Calculated properties

Q: What does DFT (LDA) give for C-site B (site 2 of 2) in 4H-SiC (biaxial ε∥ = -1% on (0001), doping level 1/16) (remark: doubtful: it includes the strain energy of another functional's geometry)?
A: The substitution energy is 2.1 eV.

Task: estimate the PBE+D3(BJ) result for Mg-site In in Al₂MgS₂Se₂ (space group No. 166) (1 in every 4, with -2.4% equibiaxial strain parallel to (0001) in the ordered crystal's frame).
Answer: substitution energy 2.9 eV

Task: estimate the MACE-MPA-0 (machine-learned potential) result for Mo-site Fe (next to 6 Te) in Mo₂SSeTe₂ (space group No. 156) (on 1 of 8 sublattice sites) (remark: doubtful: it includes the strain energy of another functional's geometry).
Answer: substitution energy 1.2 eV

Q: What does PET-OMat-S (machine-learned potential) give for Se-site P in Cd₂SSe (space group No. 115) (on 1 of 8 sublattice sites)?
A: The substitution energy is 1.8 eV.

Task: estimate the DFT-PBE result for Cl-site I (9-fold site) in SrBaF₂Cl₂ (space group No. 74) (on 1 of 8 sublattice sites).
Answer: substitution energy 1.5 eV

Q: What does MACE-MPA-0 (machine-learned potential) give for Mo-site Nb (next to 6 Se) in MoSeTe (space group No. 187) (on 1 of 8 sublattice sites) (remark: doubtful: it includes the strain energy of another functional's geometry)?
A: The substitution energy is -0.5 eV.

Task: estimate the WC result for Bi substituting for Sn in MgSnSb2 (space group R3m) (1 in 7) (remark: doubtful: it includes the strain energy of another functional's geometry).
Answer: substitution energy 0.5 eV

Q: What does DFT-PBE give for N-site O (next to 3 Ge) in Zr₃Ge₃N₈ (space group No. 146) (on 1 of 16 sublattice sites)?
A: The substitution energy is -1.6 eV.

Task: estimate the PW91 result for Ca-site Bi in PbCaS₂ (space group No. 166) (on 1 of 7 sublattice sites) (remark: doubtful: it includes the strain energy of another functional's geometry).
Answer: substitution energy 4.9 eV

Task: estimate the PET-MAD-S 1.6 (machine-learned potential) result for As substituting for Se (site 3 of 3) in Hf2Se3Te (space group P3m1) (1 in 12) (remark: doubtful: it includes the strain energy of another functional's geometry).
Answer: substitution energy 2.0 eV

Q: What does DFT-PBEsol give for Si-site Ge in tetragonal WSi₂ (on 1 of 18 sublattice sites)?
A: The substitution energy is 0.8 eV.

Task: estimate the r²SCAN+D3(BJ) result for Sb substituting for Ge (site 3 of 4) in Ge4Si3C3 (space group Cm) (1 in 12) (remark: doubtful: it includes the strain energy of another functional's geometry).
Answer: substitution energy 1.6 eV

Task: estimate the MACE-MPA-0 (machine-learned potential) result for Cl substituting for S in NaInS2 (space group R-3m) (1 in 14).
Answer: substitution energy -0.7 eV

Q: What does PET-MAD-S 1.6 (machine-learned potential) give for Se-site Br (site 1 of 6) in W₃NbS₂Se₆ (space group No. 156) (on 1 of 18 sublattice sites) (remark: doubtful: it includes the strain energy of another functional's geometry)?
A: The substitution energy is 0.8 eV.

Task: estimate the PET-OMat-S (machine-learned potential) result for Te-site As (site 2 of 4) in a sheet of BiSbSeTe₂ (on 1 of 8 sublattice sites).
Answer: substitution energy 0.9 eV

Task: estimate the DFT-PBEsol result for Si-site Al (site 2 of 3) in SiO₂ (space group No. 5) (on 1 of 8 sublattice sites) (remark: doubtful: it includes the strain energy of another functional's geometry).
Answer: substitution energy 2.7 eV

Task: estimate the DFT-PBEsol result for Pd-site Co in Cd₃Pd (space group No. 221) (on 1 of 8 sublattice sites).
Answer: substitution energy 1.9 eV

Q: What does DFT-PBE give for Te-site Cl in Pb₃S₂Te (space group No. 164) (on 1 of 4 sublattice sites)?
A: The substitution energy is -0.6 eV.

Q: What does DFT-PBEsol give for O-site N (next to 2 Zr) in ZrHfO₄ (space group No. 115) (on 1 of 16 sublattice sites) (remark: doubtful: it includes the strain energy of another functional's geometry)?
A: The substitution energy is 5.5 eV.

Task: estimate the optB88-vdW result for Al-site Si (site 2 of 3) in Al₃GaO₆ (space group No. 1) (on 1 of 9 sublattice sites) (remark: doubtful: it includes the strain energy of another functional's geometry).
Answer: substitution energy 4.0 eV

Task: estimate the PBE+D3(BJ) result for Al-site Zn in InAlGaP₃ (space group No. 156) (on 1 of 4 sublattice sites) (remark: doubtful: it includes the strain energy of another functional's geometry).
Answer: substitution energy 1.3 eV

Task: estimate the DFT (LDA) result for Zn substituting for In (site 3 of 3) in Ga2In3As5 (space group Cm) (1 in 9) (remark: doubtful: it includes the strain energy of another functional's geometry).
Answer: substitution energy 0.4 eV

Task: estimate the PET-OMat-S (machine-learned potential) result for Te-site Bi in tetradymite-type Sb₂SeTe₂ (space group No. 166) (on 1 of 14 sublattice sites) (remark: doubtful: it includes the strain energy of another functional's geometry).
Answer: substitution energy 0.5 eV

Q: What does PET-OMat-S (machine-learned potential) give for Cd substituting for Al (12-fold site) in Ti6Pt7Al16 (space group Fm-3m) (1 in 16)?
A: The substitution energy is 1.8 eV.